When Sc4N2Se3 (space group C2/m, monoclinic) is calculated with r2SCAN meta-GGA, the constant-volume specific heat capacity at 298 K is 0.432 J g⁻¹ K⁻¹.